{"compound": "MgCd2ZnTe4", "space_group": "I-4", "method": "DD-r2SCANH with spin-orbit coupling", "theoretical band gap [eV]": 2.23}
{"compound": "ZnBe2Te3", "space_group": "Cc", "method": "hybrid DFT (HSE06)", "theoretical band gap [eV]": 2.77}
{"compound": "HfTaRe2", "space_group": "Fm-3m", "method": "DFT (r2SCAN)", "theoretical band gap [eV]": 0.00}
{"compound": "Gd2Hf2O7", "space_group": "Fd-3m", "method": "DFT (r2SCAN)", "theoretical band gap [eV]": 3.96}